DFT results

Task: estimate the optB88-vdW result for the (100) surface of BaZrIr (P4/nmm) (7.0 Å film).
Answer: work function 3.00 eV

Task: estimate the DFT-r2SCAN result for Al at the P position (site 1 of 5) in beryllium diphosphide (C2/c) (1 in 16).
Answer: lattice constant a 10.02 Å, lattice constant b 10.23 Å, lattice constant c 7.898 Å, mean distance from the doped site to its 4 nearest neighbours 2.364 Å and change in volume per atom 2.057 %

Q: What does DFT-r2SCAN give for F substituting for O (site 2 of 4) in FeNbO4 (C2/m) (1 in 24) (remark: not the ground state)?
A: The substitution energy is -0.99 eV.

Task: estimate the DFT-r2SCAN result for a neutral Ni vacancy in IrNi2Ge (P4/mmm) (32-atom cell).
Answer: density of states within about 0.4 eV of the Fermi level 0.828 states/eV per atom

Task: estimate the DFT-HSE06 result for Mg at the Bi position in Bi2Se3O10 (C2/c) (1 in 4).
Answer: lattice constant a 15.83 Å, lattice constant b 7.876 Å, lattice constant c 8.068 Å, mean distance from the doped site to its 7 nearest neighbours 2.391 Å and change in volume per atom -0.654 %

Q: What does DFT-PBEsol give for In at the Ti position in Ti2GaN MAX phase (6.25% In)?
A: The density of states within about 0.4 eV of the Fermi level is 0.442 states/eV per atom.

Task: estimate the DFT (LDA) result for Y2Fe2Ga (P2/m).
Answer: density of states within about 0.4 eV of the Fermi level 0.972 states/eV per atom

Task: estimate the N12 result for a (100) film of CsK2Au2 (about 10 Å thick (on the ordered crystal's own axes)).
Answer: work function 1.85 eV

Q: What does DFT (LDA) give for Sb at the S position (site 1 of 3) in AgCu2PS4 (Pmn21) (1 in 16) (remark: doubtful)?
A: The net spin moment of the cell is 0.002 μB and the largest spin moment on one atom is 0.000 μB.

Q: What does GAM give for Zr substituting for Y (8-fold site) in Y3Pd2Ga (P4/mmm) (1 in 12) (remark: doubtful: it includes the strain energy of another functional's geometry)?
A: The substitution energy is 0.76 eV.

Task: estimate the DFT-PBEsol result for LuMoN3 (R3c).
Answer: energy of formation -0.93 eV/atom

Q: What does DFT-r2SCAN give for the (010) surface of CsHgFCl2 (P21/m) (11.2 Å film)?
A: The ionization energy is 6.50 eV.

Q: What does vdW-DF-cx give for NiV2Se6 (C2/m)?
A: The density of states within about 0.2 eV of the Fermi level is 0.308 states/eV per atom.

Task: estimate the DFT (LDA) result for a LaGa2Si2(10-11) slab (P-3m1) (13.0 Å film) (remark: doubtful: it includes the strain energy of another functional's geometry).
Answer: surface energy 0.97 J/m2

Q: What does r2SCAN+SOC give for ordered Hf1.5Zr1.5CP (Cm) (remark: doubtful: it includes the strain energy of another functional's geometry)?
A: The energy of formation is -1.18 eV/atom.

Task: estimate the rVV10 result for silicon monotelluride (Cmc21).
Answer: energy of formation 0.03 eV/atom

Q: What does HISS give for neutral As on the Ni site (4-fold site) in Y2IrNi3As4 (P-4m2) (30-atom cell)?
A: The density of states within about 0.4 eV of the Fermi level is 0.300 states/eV per atom.

Q: What does DFT-r2SCAN give for the (001) surface of Rh2Pt5 (C2/m) (6.1 Å film)?
A: The work function is 5.12 eV.

Q: What does PBEsol+DMFT give for neutral vanadium on the Hf site (next to 1 C and 5 N) in Hf3VCN3 (Amm2) (32-atom cell)?
A: The largest lasting moment of a d shell in the paramagnet is 1.986 μB and the largest instantaneous moment of a d shell is 2.463 μB.

Task: estimate the DFT-r2SCAN result for BaLaTi2O6 (P4/mmm).
Answer: density of states within about 0.4 eV of the Fermi level 0.272 states/eV per atom

Task: estimate the TM result for LaInZnTe3 (P21/m).
Answer: mean electron mass 0.24 m_e

Task: estimate the DFT (LDA) result for a neutral Bi interstitial in Sc2PBi (R3m) (28-atom cell, from the pure elements) (remark: doubtful: it includes the strain energy of another functional's geometry).
Answer: defect formation energy 0.12 eV

Task: estimate the DFT-HSE06 result for CaAg2Ga2 (P4/nmm).
Answer: calculated band gap 0.00 eV

Q: What does DFT-r2SCAN give for Bi substituting for Te (site 2 of 3) in HgZn5Se3Te3 (Cm) (1 in 9)?
A: The calculated widest gap near the Fermi level is 0.470 eV and the calculated gap between filled and empty levels is 0.000 eV.